DFT results

Crystal; Symmetry; Case; Method; Remark; Result
a 2-atom Sb cluster on bare ZrN(100); -; unreacted with the surface; RPBE; "the same calculation in r2SCAN+rVV10 missed its lab check; the program warned about an electronic state"; energy of the heaped or upright form less the flat-lying form 1.06 eV
hydroxylated Al2O3(0001) of the α phase, with 15.3 bridging OH groups per nm²; -; "reaction O-H* + (O)2SiCl2* → (O)3SiCl* + HCl (later ligand exchange; following O-H* + SiCl4 → O-SiCl3* + HCl and then O-H* + O-SiCl3* → (O)2SiCl2* + HCl; the grafted Si is bonded to two O of the surface), cell area 1.37 nm²"; transition-state theory on r2SCAN+rVV10; "this method missed its lab check on barriers; the products lie above the transition state"; "log10 of the rate constant of crossing the barrier in s⁻¹ (100 °C) 7.2; log10 of the rate constant of crossing the barrier in s⁻¹ (200 °C) 8.4; log10 of the rate constant of crossing the barrier in s⁻¹ (300 °C) 9.1; log10 of the rate constant of crossing the barrier in s⁻¹ (400 °C) 9.6"
amorphous In-Zn-O with In:Zn = 1:3; -; "O atom (bonded to 1 In and 3 Zn; to 1 In and 4 Zn without the defect; 2.77 Å from the defect) at an O vacancy holding one H (charge -1; as H on metal; the missing O was bonded to 1 In and 3 Zn; nearest metals In at 1.7 Å, Zn at 1.9 Å, Zn at 2.0 Å, Zn at 2.2 Å and Zn at 3.1 Å)"; LAK on r2SCAN geometries; "such values missed their lab check; a learned potential made the glass; it may ionize in a larger cell; metals trap two of the electrons, and in HSE06 such forms are almost never as stable as charge +1"; quadrupole coupling C_Q of ¹⁷O 2.54 MHz
HCHO on Ru(0001) with 2.9 TMM nm⁻² preadsorbed; -; 1.02 nm² cell, tmm: trimethylenemethane; rev-vdW-DF2; -; "shortest bond from adsorbate C to surface Ru 2.17 Å; shortest bond from adsorbate H to surface Ru 1.88 Å; shortest bond from adsorbate O to surface Ru 2.07 Å; longest C-H bond length within the adsorbate 1.19 Å; C-O bond length within the adsorbate 1.36 Å"
wurtzite GaN; P63mc; vacancy of Ga next to interstitial F, net spin 1 μB at charge -1 and 0 μB at charge -2; HISS; such values missed their lab check; "relaxation energy (charge -1, from the geometry of charge -2) 0.74 eV; Huang Rhys factor (charge -1, from the geometry of charge -2) 18; effective phonon energy (charge -1, along the -1/-2 configuration coordinate) 35 meV; relaxation energy (charge -2, from the geometry of charge -1) 0.76 eV; Huang Rhys factor (charge -2, from the geometry of charge -1) 18; effective phonon energy (charge -2, along the -1/-2 configuration coordinate) 37 meV"
H interstitial near the interfaces of Hf0.5Zr0.5O2 on SiO2 on Si(001); -; 0.7 Å into the amorphous SiO2 from interface 2, the first interface of SiO2 with Hf0.5Zr0.5O2, bonded to 1 O at charge +1, bonded to 1 Si at charge -1, Fermi level at the VBM of Si, against H2 molecules; HISS; "one site in one model; not checked against measurements"; formation energy (charge +1) -0.64 eV
wurtzite ZnO; -; Zn vacancy adjacent to a Si atom occupying a Zn lattice site, charge 0, C1 symmetry, local vibrational mode: the highest of 5 found about its light atoms, mainly a stretch of O-Si; PBEsol at r2SCAN's lattice; "its lab check passed, but had no case like this; further local modes may be missing"; harmonic wavenumber 908 cm-1
Sb adatom on a freestanding 1T-phase ZrS2 monolayer; -; -; r2SCAN+rVV10; such values missed their lab check; "transition level above valence band (+2/+1) 0.66 eV; transition level below conduction band (+2/+1) 0.88 eV; transition level relative to the vacuum level (+2/+1) -6.14 eV; transition level above valence band (+1/0) 1.23 eV; transition level below conduction band (+1/0) 0.31 eV; transition level relative to the vacuum level (+1/0) -5.57 eV"